thermal ALD of Ru on Ru(0001) from Ru(CH2CHCH2)2(cod), then O2, then H2, doses: 10 Pa for 2 s then 100 Pa for 10 s then 100 Pa for 10 s, with 5 s purges, cod: 1,5-cyclooctadiene by a mean-field microkinetic model on rev-vdW-DF2 (worse than guessing on published processes) (remark: this model missed its lab check; the model has no sink for the precursor's carbon, so any that stays limits growth; rests on which adsorbates are assumed to crowd each other; the precursor may go on decomposing, so the real window may end far lower; the film may be impure) => bottom of the ALD process temperature window, scan of 50–400 °C 200 °C
Rh thermal ALD on Rh(111) with a RhCp(C2H4)2–O2–CH3OH pulse sequence, doses: 10 Pa for 2 s then 100 Pa for 10 s then 100 Pa for 10 s, with 5 s purges by a mean-field microkinetic model on r2SCAN+rVV10//rev-vdW-DF2 (worse than guessing on published processes) (remark: this model missed its lab check; depends on steps whose barriers are unknown; the model has no sink for the precursor's carbon, so any that stays limits growth; the slab's lower magnetic state isn't used) => bottom of the ALD process temperature window, scan of 50–400 °C 225 °C